Computed values

compound  space group  system  theory  remark  result  measured
luzonite-type In0.75Ga0.25As  #215  +3% biaxial strain in (001), no Poisson relaxation  PBEsol  -  total energy per atom referenced to zero strain 17.25 meV/atom; mean in-plane normal stress in the tension-positive convention 3.422 GPa  -
LiSbO3  #148  constrained to the LiBiO3 lattice  r²SCAN  without LO-TO splitting  highest optical phonon frequency at Γ 614 cm^-1  -
Ca2FeVO6  #123  -  SevenNet-0 (machine-learned potential)  -  Hill shear modulus 72.00 GPa; Young's modulus (Voigt–Reuss–Hill average) 185.5 GPa; single-crystal elastic constant C11 250.0 GPa; single-crystal elastic constant C12 83.25 GPa; single-crystal elastic constant C13 99.03 GPa; single-crystal elastic constant C33 250.5 GPa  -
InBN2  #187  -  LDA  -  electronic DOS in a window of about ±0.4 eV centered on the Fermi energy 0.302 states/eV per atom  -
HfO2  #137  at 4 GPa  PBE  -  unit-cell parameter a 3.570 angstrom; c 5.171 angstrom; ρ 10.61 g/cm³; mean nearest-neighbor separation 2.062 angstrom; minimum first-shell distance around Hf 2.062 angstrom; largest Hf–ligand distance in the first coordination shell 2.062 angstrom  HfO2 (phase not stated) at ambient pressure: density = 10.2 g/cm³
MgCdS2  R3m  +1.5% biaxial strain in the (10-10) plane  GLLB-SC  -  calculated bandgap energy 3.5 eV  -
LaBiFe2O6  #146  -  LDA  doubtful  harmonic mean of the directional hole effective masses 3.128 m₀  -
CaCdC2O6  #148  -  AM05  -  calculated bandgap energy 3.6 eV  -
Nb2ZrN3  P2/m  -  PBEsol  -  electronic DOS in a window of about ±0.4 eV centered on the Fermi energy 0.411 states/eV per atom  -
AgCu2Al  #166  -  PBE  -  E_f -0.1 eV per atom  -
Hg3SeTe2  #156  -  PET-MAD-S 1.6 (machine-learned potential)  without LO-TO splitting  highest optical phonon frequency at Γ 158 cm^-1  -
V4Zn5  I4/mmm  -  PBEsol  -  electronic DOS in a window of about ±0.2 eV centered on the Fermi energy 0.693 states/eV per atom  -
ordered W0.75Mo0.25S0.75Se1.25  #156  -  HSE06@PBE  -  calculated minimum direct band gap 1.419 eV  -
TaSi3C4  #6  at 3 GPa  rev-vdW-DF2  -  calculated bandgap energy 0.0 eV  -
MoTe2  #205  -  WC  -  electronic DOS in a window of about ±0.4 eV centered on the Fermi energy 0.619 states/eV per atom; spin polarisation near the Fermi level -47.51 %; maximum site-projected spin moment 2.422 μB  -
W2N  P-3m1  -  PBEsol  -  ρ 17.57 g/cm³; mean nearest-neighbor separation 2.157 angstrom; unit-cell parameter a 2.802 angstrom; c 5.308 angstrom; avg. NN distance at the W site (3 neighbors) 2.157 angstrom  W2N (cubic, Fm-3m): density = 17.8 g/cm³ (298 K)